First-principles data

Task: estimate the HSE06 result for a Si dangling bond (backed by two C and one N) with added Br near the interface of nitrided SiO2 on 4H-SiC(11-20) (0.7 Å into the 4H-SiC from interface 2) (remark: one site in one model; the site was built around H, so may be tight; a lower structure may be missing; not checked against measurements).
Answer: E_bind of Br (isolated-atom reference, positive = stable against loss of the atom), same charge 0 with and without the atom 2.72 eV, energy gained on binding a free Br atom with the Fermi level at the top of the 4H-SiC valence band 1.31 eV, bromine binding energy referenced to the isolated atom (Fermi energy at the center of the 4H-SiC bandgap, positive if favorable) 2.72 eV and binding energy with respect to free atomic bromine for a Fermi level at the 4H-SiC conduction-band edge (positive means favourable) 2.35 eV